DFT results

With r²SCAN on HSE06 geometries, we obtain for the F(O)-Sc(Hf) complex in polar orthorhombic hafnia (space group Pca2_1) (charge +1, spin 1/2, on the O site with 3 Hf at a mean 2.10 Å, about C1 symmetry, nucleus: Sc with 6 O at 2.08 to 2.27 Å and 1 F at 2.15 Å, part of the defect, 2.27 Å from the atom with the most spin) (remark: transition-metal guests' couplings missed their lab check; a lower, rearranged state exists; the electron may be partly the host's own) a Fermi contact hyperfine coupling of ⁴⁵Sc of -9.61 MHz and a ⁴⁵Sc dipolar hyperfine coupling constant T (A∥ = a_iso + 2T) of 0.81 MHz.
With DD-PBE0 on HSE06 geometries, we obtain for Sc on Mg's site in MgO (space group Fm-3m) (charge 0, spin 1/2, about D4h symmetry, nucleus: Sc with 6 O at 2.14 to 2.21 Å, part of the defect and with the most spin) (remark: transition-metal guests' couplings missed their lab check; the orbital term is left out, and may be large) a Fermi contact hyperfine coupling of ⁴⁵Sc of -140 MHz and a ⁴⁵Sc dipolar hyperfine coupling constant T (A∥ = a_iso + 2T) of -42.0 MHz.
Calculations on Sc(Al) in corundum (aluminum oxide) (charge +1, spin 1/2, about C1 symmetry, nucleus: Sc with 6 O at 1.98 to 2.12 Å, part of the defect, 4.29 Å from the atom with the most spin) with PBEsol on HSE06 geometries (remark: transition-metal guests' couplings missed their lab check) yield a Fermi contact hyperfine coupling of ⁴⁵Sc of 3.45 MHz and a ⁴⁵Sc dipolar hyperfine coupling constant T (A∥ = a_iso + 2T) of 2.84 MHz.
Calculations on the F(O)-Sc(Hf) complex in ordered Hf0.5Zr0.5O2 (space group Pc) (polar orthorhombic phase, Hf and Zr in alternate (001) planes, charge +1, spin 1/2, on the O site with 2 Hf and 1 Zr at a mean 2.11 Å, about C1 symmetry, nucleus: Sc with 6 O at 2.07 to 2.25 Å and 1 F at 2.15 Å, part of the defect, 2.25 Å from the atom with the most spin) with r²SCAN on HSE06 geometries (remark: transition-metal guests' couplings missed their lab check; a lower, rearranged state exists) yield a Fermi contact hyperfine coupling of ⁴⁵Sc of -10.3 MHz and a ⁴⁵Sc dipolar hyperfine coupling constant T (A∥ = a_iso + 2T) of 0.82 MHz.